Calculated properties

According to rev-vdW-DF2, the reaction Ru(cymene)* + O* → Ru* + cyclo[C(CH(CH3)2)CH(O)CHC(CH3)CHCH]* on Ru(0001) (cymene: p-cymene) (remark: the saddle is only one stage's, and another may be higher; DFT didn't follow the whole path) has a Ru-C bond length in the transition state (breaking bond) of 2.72 Å, a carbon-oxygen distance in the activated complex (bond being formed) of 1.46 Å, a magnitude of the TS imaginary frequency with the slab atoms held fixed of 74 cm⁻¹, a net atomic Bader charges summed over the adsorbate in the transition state of -0.82 e and a ZPE difference between transition state and initial state of -0.09 eV.